DFT results

When V4CdO10 (Amm2, No. 38) is calculated with PBEsol+DMFT, the largest lasting moment of a d shell in the paramagnet is 1.021 μB and the largest instantaneous moment of a d shell is 1.622 μB.

When ε-dititanium nitride ((100) in-plane biaxial strain of -2.4%) is calculated with rVV10, the energy relative to the unstrained cell is 12.70 meV/atom and the mean in-plane stress, positive in tension is -6.862 GPa.

We ran PET-OMat-S (machine-learned potential) on Hf5Ag3 (P4/mmm, No. 123) and found that its formation energy is -0.08 eV per atom.

When monoclinic CBr4 (C2/c) is calculated with DD-RSH-CAM, the calculated band gap is 5.61 eV.

When Ti3RuZn2 (I4/mmm, No. 139) (ordering with I4/mmm symmetry, 67% of pairs unlike) is calculated with r2SCAN-L (remark: doubtful: it includes the strain energy of another functional's geometry), the formation energy is -0.34 eV per atom.

We ran PBE0-1/3 on C2N2Te (Cmce, No. 64) and found that its calculated band gap is 5.70 eV.

When orthorhombic perovskite ScVO3 (under uniaxial strain of +1% in the [010] direction) is calculated with DFT-HSE06, the largest spin moment on one atom is 1.616 μB.

We ran rev-vdW-DF2 on Ge4SiC5 (R3m) and found that its calculated band gap is 0.00 eV.